{"compound": "reaction Ir(acac)(CO)2(g) + 27/2 O3(g) → Ir(s) + 7 CO2(g) + 27/2 O2(g) + 7/2 H2O(g)", "system": "acac: acetylacetonate", "method": "ωB97M-V with measured sublimation enthalpies", "remark": "this method missed its lab check", "enthalpy of reaction at 298 K [eV]": -55.40}